Computed values

Compound  Case  Method  Remark  ¹⁷O quadrupolar coupling constant C_Q [MHz]
a-InGaZnO<sub>4</sub> (cooling rate 3 K/ps)  O atom (bonded to 2 Ga and 1 Zn at 1.85 to 2.07 Å), defect-free, quenched sample 8  LAK on r2SCAN geometries  such values missed their lab check; a learned potential made the glass; the sign means little, as η is near 1  2.34